DFT results

According to DFT (LDA), AlGaN3Sc (space group P3m1, #156) has an average electron effective mass of 0.46 m₀.
At the DFT-r2SCAN level, yttrium(III) oxide (Y2O3) (space group Pbcn, #60) shows a calculated direct gap Eg,dir of 4.897 eV. Experimentally, Y2O3 (cubic, Ia-3) has a band gap of 5.6 eV.
At the DFT (LDA) level, boron nitride (BN) (space group P-6m2, #187) (+1% biaxial strain in the (0001) plane) shows a lowest optical phonon frequency at Γ (imaginary shown as negative) of 44.37 cm-1.
At the PET-OMat-S (machine-learned potential) level, N3Ta2V (space group P-6, #174) shows a formation energy per atom of -1.1 eV per atom.
At the DFT-PBE level, CN3V4 (space group Pm-3m, #221) (at 7.5 GPa) shows a calculated bandgap energy of 0.0 eV.
According to SCAN, Si4TaTi3 (space group Pmmm, #47) has a density of states within about 0.2 eV of the Fermi energy of 0.509 states/eV per atom.
At the DFT-PBEsol level, CsW2O6 (space group Fd-3m) (-1.5% biaxial strain in the (001) plane) shows a density of states within about 0.4 eV of the Fermi energy of 0.502 states/eV per atom, an E_strain of 5.851 meV/atom and a direction-averaged in-plane stress σip (positive for tension) of -3.887 GPa.
According to DFT-PBE, a sheet of Sc2SeTe2 (+2% uniaxial strain in its plane, at right angles to a shortest lattice vector) has a directional harmonic mean hole mass ⟨1/mh*⟩⁻¹ of 0.193 m₀, an E_strain of 2.079 meV/atom and a uniaxial membrane stress (negative in compression) of 1.327 N/m.
At the DFT-r2SCAN level, ordered Ge0.5Si0.5O2 (space group P6_3, #173) shows a calculated bandgap energy of 4.9 eV.
At the SevenNet-l3i5 (machine-learned potential) level, GeSiC2 (space group R3m) shows a formation energy per atom of 0.1 eV per atom.
According to PBE+D3(BJ), 1T-platinum diselenide (space group P-3m1, #164) (at 0.5 GPa) (remark: without LO-TO splitting) has a highest-frequency Γ mode without LO–TO splitting of 217 cm-1.
According to DFT-PBE, MoTa (space group Cmmm, #65) (+1.6% biaxial strain in the (001) plane, other dimensions held) has a calculated bandgap energy of 0.0 eV.
At the RPBE level, CaLiZn2 (space group F-43m, #216) shows a lowest optical phonon frequency at Γ (imaginary shown as negative) of 141.6 cm-1.
According to SevenNet-l3i5 (machine-learned potential), Na2TaNbO6 (space group R3) has a lowest optical phonon frequency at Γ (imaginary shown as negative) of 71.36 cm-1.
At the DFT (LDA) level, ordered Sr2.5Ca0.5Sn0.5Ge0.5O (space group Amm2, #38) shows an average volume per atom of 24 Å3/atom.
At the PET-OMAD-S (machine-learned potential) level, ordered Mg0.5Zn0.5S0.25Te0.75 (space group Pm, #6) shows a modulus of rigidity (Hill average) of 17.16 GPa, an E_Hill of 45.51 GPa, a ν_VRH of 0.326, an aggregate compressional wave velocity VP of 3.881 km s⁻¹, a polycrystalline transverse sound velocity of 1.971 km s⁻¹ and a Debye characteristic temperature from elastic data of 216.8 K.